First-principles data

formula & space group & system & method & remark & E$_{f}$ [eV] \\
\hline
Co3 Fe1 Ir4 & I4/mmm & neutral Fe-on-Ir antisite defect (FeIr), 32-atom supercell, elemental reference states & HSE06 & doubtful: it includes the strain energy of another functional's geometry & -1.0 \\
As1 Cu3 Se4 & Pmn2$_{1}$ & neutral Se self-interstitial (Se$_{i}$), 32-atom supercell, elemental reference states & SevenNet-l3i5 (machine-learned potential) & - & 0.9 \\